According to r2SCAN meta-GGA, Ge1 Te1 [R3m] (polar rhombohedral structure, in shear on (01-1-1) along [10-11], other stresses relaxed) (remark: this method missed its lab check; the functionals may not fail in the same way; the crystal gives way abruptly) has an ideal shear strength (ISS) taken as the first peak in true stress of 0.95 GPa.